A-type La₂O₃, (Hf_La + Sr_La) complex, charge -2, on the O site with 4 La at 2.37 to 2.45 Å
functional: DFT-r2SCAN
remark: such values missed their lab check, which had only other elements
initial-state La 3d binding-energy shift from the perfect crystal (one atom 2.3 Å from the defect's centre): -0.26 eV
initial-state La 3d binding-energy shift from the perfect crystal (one atom 3.0 Å from the defect's centre): -0.22 eV
initial-state La 3d binding-energy shift from the perfect crystal (one atom 3.7 Å from the defect's centre): -0.40 eV
initial-state La 3d binding-energy shift from the perfect crystal (one atom 4.1 Å from the defect's centre): -0.42 eV
initial-state La 3d binding-energy shift from the perfect crystal (one atom 4.7 Å from the defect's centre): -0.21 eV
initial-state La 3d binding-energy shift from the perfect crystal (one atom 5.0 Å from the defect's centre): -0.46 eV

rhombohedral LaAlO3 (R-3c), Cu on Al's site, charge -2
functional: DFT-r2SCAN
remark: such values missed their lab check, which had only other elements
initial-state La 3d binding-energy shift from the perfect crystal (mean over 6 atoms 3.2 Å from the defect's centre, the lower in value of 2 sorts there): -0.35 eV
initial-state La 3d binding-energy shift from the perfect crystal (mean over 2 atoms 3.2 Å from the defect's centre, the higher in value of 2 sorts there): -0.26 eV
initial-state Al 2p binding-energy shift from the perfect crystal (mean over 3 atoms 3.9 Å from the defect's centre): -0.43 eV